Se6TiZr2, Se_Ti (q = 0) center in a sheet, 36-atom cell; hybrid DFT (HSE06); calculated largest eigenvalue gap in the neighborhood of the Fermi level 1.139 eV; calculated E_LUMO − E_HOMO 1.139 eV